DFT results

The (001) surface of Mg2ZnO3 (Immm) (13.6 Å film) was studied in PET-OMAD-S (machine-learned potential), where its surface formation energy equals 2.17 J m⁻². Within DFT-PBEsol, a (11-20) slab of rosiaite (lead metaantimonate) (film 10.8 angstroms in thickness) (remark: doubtful: it includes the strain energy of another functional's geometry) is found to have a surface formation energy of 1.02 J m⁻². Within MACE-MPA-0 (machine-learned potential), a (001) slab of ZnS2 (zinc disulfide) (#205) (film 12.0 angstroms in thickness) is found to have a surface formation energy of 0.20 J m⁻². The (100) surface of Ta2WMo2 (C2/m) (19.4 Å film) was studied in EAM (force field), where its surface formation energy equals 2.38 J m⁻². a Ni4PtFe5(110) slab (#47) (film 6.3 angstroms in thickness) was studied in DFT-PBE, where its surface formation energy equals 1.99 J m⁻². Within DFT-PBE, a (001) slab of TiN (titanium mononitride) (film 6.4 angstroms in thickness) is found to have a surface formation energy of 1.22 J m⁻². Within r2SCAN+D3(BJ), the (111) surface of Ag (Fm-3m) (12.0 Å film) (remark: doubtful: it includes the strain energy of another functional's geometry) is found to have a surface formation energy of 1.27 J m⁻². Experiment gives Ag (Fm-3m) a mean surface energy of 1.14 J/m² (crystal-vapor). an InBAs2(11-20) slab (#160) (film 3.8 angstroms in thickness) was studied in revPBE+D3(BJ), where its surface formation energy equals 0.46 J m⁻². Within DFT-r2SCAN, a rock-salt strontium sulphide(110) slab (#225) (film 16.9 angstroms in thickness) is found to have a surface formation energy of 0.93 J m⁻². The (110) surface of LiAsSe2 (C2/m) (10.8 Å film) was studied in MACE-MPA-0 (machine-learned potential), where its surface formation energy equals 0.07 J m⁻². The (010) surface of TaVH (Fdd2) (6.8 Å film) was studied in DFT (LDA) (remark: doubtful: it includes the strain energy of another functional's geometry), where its surface formation energy equals 2.52 J m⁻². Within DFT-PBE, an ε-iron monosilicide(001) slab (film 11.0 angstroms in thickness) (remark: doubtful: it includes the strain energy of another functional's geometry) is found to have a surface formation energy of 2.40 J m⁻².